the gas-phase dissociative ionization e⁻ + Ti(CH2Ph)Cl3 → TiCl3⁺ + CH2Ph + 2 e⁻ by PBE0-D3(BJ)//ωB97X-D3(BJ) (remark: not checked against measurements) → 0 K thermochemical threshold energy 10.76 eV
reaction AlI3* → AlI2* + I* on Al-terminated θ-CuAl2(001) precovered with 15.7 Al per nm², A = 1.46 nm² by harmonic transition-state theory on RPBE//rev-vdW-DF2 (remark: may be too fast, as any rise to the separated fragments isn't counted) → log10 of the reaction probability per gas-surface collision at 300 °C 0.0